Simulation summary

r2SCAN+rVV10 predicts that BaSn2O2(OH)2 (space group P21/m) has a bulk over shear modulus of 2.48, a longitudinal sound speed of 3.18 km/s, a transverse sound speed of 1.63 km/s, a mean sound speed of 1.82 km/s, a Debye temperature of 214 K and a minimum lattice thermal conductivity of 0.56 W/(m K).
r²SCAN predicts that V5Cr4Mn (space group P4/mmm) (remark: metallic, and in good metals electrons carry most of the heat) has a bulk over shear modulus of 1.91, a longitudinal sound speed of 5.60 km/s, a transverse sound speed of 3.11 km/s, a mean sound speed of 3.46 km/s, a Debye temperature of 441 K and a minimum lattice thermal conductivity of 1.2 W/(m K).
r²SCAN gives LaAgAl4Ge2 (space group R-3m, No. 166) (remark: metallic, and in good metals electrons carry most of the heat) a bulk over shear modulus of 1.72, a longitudinal sound speed of 5.42 km/s, a transverse sound speed of 3.10 km/s, a mean sound speed of 3.45 km/s, a Debye temperature of 372 K and a minimum lattice thermal conductivity of 0.85 W/(m K).
r2SCAN+rVV10 predicts that C11H5F4NO (space group P-1, No. 2) has a bulk over shear modulus of 2.82, a longitudinal sound speed of 3.61 km/s, a transverse sound speed of 1.77 km/s, a mean sound speed of 1.99 km/s, a Debye temperature of 276 K and a minimum lattice thermal conductivity of 0.86 W/(m K).
r²SCAN predicts that Zr2Mo4Ga3C3 (space group C2/c) (remark: metallic, and in good metals electrons carry most of the heat) has a bulk over shear modulus of 1.81, a longitudinal sound speed of 6.28 km/s, a transverse sound speed of 3.54 km/s, a mean sound speed of 3.94 km/s, a Debye temperature of 486 K and a minimum lattice thermal conductivity of 1.3 W/(m K).
r²SCAN gives CoAuSe2 (space group R-3m) a bulk over shear modulus of 2.67, a longitudinal sound speed of 4.02 km/s, a transverse sound speed of 2.01 km/s, a mean sound speed of 2.25 km/s, a Debye temperature of 248 K and a minimum lattice thermal conductivity of 0.61 W/(m K).
r²SCAN predicts that SrPdAuAl2 (space group P4/nmm, No. 129) (remark: metallic, and in good metals electrons carry most of the heat) has a bulk over shear modulus of 2.93, a longitudinal sound speed of 4.12 km/s, a transverse sound speed of 2.00 km/s, a mean sound speed of 2.24 km/s, a Debye temperature of 244 K and a minimum lattice thermal conductivity of 0.60 W/(m K).
r²SCAN gives Sc4Pt3Al16 (space group P4/mmm, No. 123) (remark: metallic, and in good metals electrons carry most of the heat) a bulk over shear modulus of 1.87, a longitudinal sound speed of 6.12 km/s, a transverse sound speed of 3.42 km/s, a mean sound speed of 3.81 km/s, a Debye temperature of 438 K and a minimum lattice thermal conductivity of 1.1 W/(m K).
r²SCAN gives Mg3TeO6 (space group R3, No. 146) a bulk over shear modulus of 1.72, a longitudinal sound speed of 7.59 km/s, a transverse sound speed of 4.34 km/s, a mean sound speed of 4.82 km/s, a Debye temperature of 654 K and a minimum lattice thermal conductivity of 1.9 W/(m K). As measured, Mg3TeO6 (R-3) has a Debye temperature of 320 K.
r2SCAN+rVV10 predicts that AlNSBr3 (space group P2_1/c, No. 14) has a bulk over shear modulus of 1.75, a longitudinal sound speed of 2.73 km/s, a transverse sound speed of 1.55 km/s, a mean sound speed of 1.73 km/s, a Debye temperature of 172 K and a minimum lattice thermal conductivity of 0.36 W/(m K).
r²SCAN predicts that TiNb3Al4 (space group Pmn2_1, No. 31) (remark: metallic, and in good metals electrons carry most of the heat) has a bulk over shear modulus of 1.87, a longitudinal sound speed of 6.75 km/s, a transverse sound speed of 3.77 km/s, a mean sound speed of 4.20 km/s, a Debye temperature of 490 K and a minimum lattice thermal conductivity of 1.2 W/(m K).
r²SCAN gives ZrPd5P (space group P4/mmm) (remark: metallic, and in good metals electrons carry most of the heat) a bulk over shear modulus of 3.27, a longitudinal sound speed of 5.06 km/s, a transverse sound speed of 2.36 km/s, a mean sound speed of 2.66 km/s, a Debye temperature of 316 K and a minimum lattice thermal conductivity of 0.87 W/(m K).
r²SCAN gives Ca3Rh2Cu (space group P4/mmm, No. 123) (remark: metallic, and in good metals electrons carry most of the heat) a bulk over shear modulus of 2.23, a longitudinal sound speed of 4.29 km/s, a transverse sound speed of 2.27 km/s, a mean sound speed of 2.54 km/s, a Debye temperature of 277 K and a minimum lattice thermal conductivity of 0.66 W/(m K).
r²SCAN gives K2Ag(CO3)2 (space group C2/m, No. 12) a bulk over shear modulus of 2.30, a longitudinal sound speed of 3.95 km/s, a transverse sound speed of 2.07 km/s, a mean sound speed of 2.32 km/s, a Debye temperature of 284 K and a minimum lattice thermal conductivity of 0.76 W/(m K).
r²SCAN predicts that YRhSi2 (space group R-3m) (remark: metallic, and in good metals electrons carry most of the heat) has a bulk over shear modulus of 2.77, a longitudinal sound speed of 5.78 km/s, a transverse sound speed of 2.85 km/s, a mean sound speed of 3.20 km/s, a Debye temperature of 367 K and a minimum lattice thermal conductivity of 0.95 W/(m K).
r2SCAN+U+rVV10 gives FrVBr3 (space group P6_3/mmc, No. 194) a bulk over shear modulus of 1.85, a longitudinal sound speed of 2.49 km/s, a transverse sound speed of 1.40 km/s, a mean sound speed of 1.55 km/s, a Debye temperature of 146 K and a minimum lattice thermal conductivity of 0.29 W/(m K).
r²SCAN predicts that Hf2Pd3Cu3 (space group R32) (remark: metallic, and in good metals electrons carry most of the heat) has a bulk over shear modulus of 5.47, a longitudinal sound speed of 4.20 km/s, a transverse sound speed of 1.61 km/s, a mean sound speed of 1.83 km/s, a Debye temperature of 220 K and a minimum lattice thermal conductivity of 0.68 W/(m K).
r2SCAN+rVV10 gives C28H8F10S4 (space group P-1, No. 2) a bulk over shear modulus of 2.62, a longitudinal sound speed of 3.61 km/s, a transverse sound speed of 1.82 km/s, a mean sound speed of 2.04 km/s, a Debye temperature of 270 K and a minimum lattice thermal conductivity of 0.80 W/(m K).
r²SCAN gives CaCu2GeSe4 (space group I-42m, No. 121) a bulk over shear modulus of 4.21, a longitudinal sound speed of 3.83 km/s, a transverse sound speed of 1.63 km/s, a mean sound speed of 1.84 km/s, a Debye temperature of 190 K and a minimum lattice thermal conductivity of 0.47 W/(m K).
r²SCAN gives La2PtAl6 (space group P-3m1, No. 164) (remark: metallic, and in good metals electrons carry most of the heat) a bulk over shear modulus of 2.46, a longitudinal sound speed of 4.58 km/s, a transverse sound speed of 2.35 km/s, a mean sound speed of 2.63 km/s, a Debye temperature of 286 K and a minimum lattice thermal conductivity of 0.69 W/(m K).
r2SCAN+rVV10 gives Cu2VS4 (space group P-42m, No. 111) (remark: metallic, and in good metals electrons carry most of the heat) a bulk over shear modulus of 2.30, a longitudinal sound speed of 3.59 km/s, a transverse sound speed of 1.88 km/s, a mean sound speed of 2.11 km/s, a Debye temperature of 229 K and a minimum lattice thermal conductivity of 0.55 W/(m K).
r2SCAN+rVV10 gives VSbF10 (space group P-1, No. 2) a bulk over shear modulus of 2.17, a longitudinal sound speed of 2.61 km/s, a transverse sound speed of 1.39 km/s, a mean sound speed of 1.56 km/s, a Debye temperature of 191 K and a minimum lattice thermal conductivity of 0.51 W/(m K).
r²SCAN gives Y4Si2C (space group C2/m, No. 12) (remark: metallic, and in good metals electrons carry most of the heat) a bulk over shear modulus of 1.69, a longitudinal sound speed of 5.58 km/s, a transverse sound speed of 3.21 km/s, a mean sound speed of 3.56 km/s, a Debye temperature of 379 K and a minimum lattice thermal conductivity of 0.85 W/(m K).
r2SCAN+rVV10 gives Gd2NBr3 (space group P-1) a bulk over shear modulus of 2.50, a longitudinal sound speed of 3.05 km/s, a transverse sound speed of 1.56 km/s, a mean sound speed of 1.75 km/s, a Debye temperature of 175 K and a minimum lattice thermal conductivity of 0.39 W/(m K).
r2SCAN+rVV10 gives α-HfNBr a bulk over shear modulus of 1.39, a longitudinal sound speed of 3.53 km/s, a transverse sound speed of 2.14 km/s, a mean sound speed of 2.36 km/s, a Debye temperature of 255 K and a minimum lattice thermal conductivity of 0.57 W/(m K).
r2SCAN+U gives MgMn5O8 (space group I-4m2, No. 119) a bulk over shear modulus of 2.60, a longitudinal sound speed of 6.90 km/s, a transverse sound speed of 3.48 km/s, a mean sound speed of 3.90 km/s, a Debye temperature of 520 K and a minimum lattice thermal conductivity of 1.5 W/(m K).
r²SCAN predicts that VMnNi2 (space group P4/mmm, No. 123) (remark: metallic, and in good metals electrons carry most of the heat) has a bulk over shear modulus of 1.67, a longitudinal sound speed of 6.20 km/s, a transverse sound speed of 3.58 km/s, a mean sound speed of 3.97 km/s, a Debye temperature of 521 K and a minimum lattice thermal conductivity of 1.4 W/(m K).
r²SCAN gives Ca2Pd3As2 (space group C2/m, No. 12) (remark: metallic, and in good metals electrons carry most of the heat) a bulk over shear modulus of 2.77, a longitudinal sound speed of 4.23 km/s, a transverse sound speed of 2.09 km/s, a mean sound speed of 2.34 km/s, a Debye temperature of 261 K and a minimum lattice thermal conductivity of 0.65 W/(m K).
r²SCAN gives AgAlSe2 (space group R-3m, No. 166) a bulk over shear modulus of 4.02, a longitudinal sound speed of 3.97 km/s, a transverse sound speed of 1.72 km/s, a mean sound speed of 1.94 km/s, a Debye temperature of 203 K and a minimum lattice thermal conductivity of 0.51 W/(m K).
r2SCAN+rVV10 predicts that AuInSb2 (space group P2/m, No. 10) (remark: metallic, and in good metals electrons carry most of the heat) has a bulk over shear modulus of 3.13, a longitudinal sound speed of 2.73 km/s, a transverse sound speed of 1.30 km/s, a mean sound speed of 1.46 km/s, a Debye temperature of 146 K and a minimum lattice thermal conductivity of 0.34 W/(m K).
r²SCAN gives Sc3CoRu2Ga3 (space group P-62m) (remark: metallic, and in good metals electrons carry most of the heat) a bulk over shear modulus of 3.23, a longitudinal sound speed of 5.16 km/s, a transverse sound speed of 2.41 km/s, a mean sound speed of 2.72 km/s, a Debye temperature of 321 K and a minimum lattice thermal conductivity of 0.87 W/(m K).
r²SCAN predicts that La2HfPt4Si3 (space group P-4m2, No. 115) (remark: metallic, and in good metals electrons carry most of the heat) has a bulk over shear modulus of 3.44, a longitudinal sound speed of 4.21 km/s, a transverse sound speed of 1.93 km/s, a mean sound speed of 2.17 km/s, a Debye temperature of 241 K and a minimum lattice thermal conductivity of 0.62 W/(m K).